Simulation summary

dimanganese trioxide (space group Ia3̄, No. 206), neutral vacant O site (VO), 40-atom simulation cell by r²SCAN+rVV10 → M_tot per cell 64 μ_B, largest atomic spin magnetic moment 3.738 μ_B
Ag3AsO4 (space group P-43n), Hg substituting for Ag, 1 in 12 by r²SCAN+rVV10 → N(E) within ~0.4 eV of E_F 0.063 states/eV per atom
silicon ditelluride (space group P2₁/c, No. 14), 2D sheet, 1L nanosheet by r²SCAN+rVV10 → electron affinity (EA) 3.68 eV
Sc₃Ru₂In₃ (space group P6̄2m, No. 189), Cd-for-In substitution (CdIn), site fraction 1/9 by DFT (r2SCAN) → N(E) within ~0.4 eV of E_F 0.653 states/eV per atom